Simulation summary

| Compound | Space group | Functional | per-atom electron population of the occupied Mn(3d) states | Manganese 3d band centre (filled states only, valence band top at zero) [eV] | per-atom electron population of the occupied Np(6d) states | per-atom electron population of the occupied Np(5f) states | Neptunium 5f band centre (filled states only, valence band top at zero) [eV] | per-atom electron population of the occupied S(3p) states |
|---|---|---|---|---|---|---|---|---|
| monoclinic Na2MnNp2S6 | C2/m | r2SCAN | 5.3 | -2.67 | 2.3 | 3.9 | -0.97 | 4.7 |